Task: estimate the HSE06 result for TiO2 (space group Fmm2).
Answer: calculated band gap E_g 3.43 eV
When TiO2 (tetragonal) is measured, the band gap is 3.1 eV.

Task: estimate the DD-RSH-CAM result for Si20S39 (space group P1).
Answer: calculated band gap E_g 3.77 eV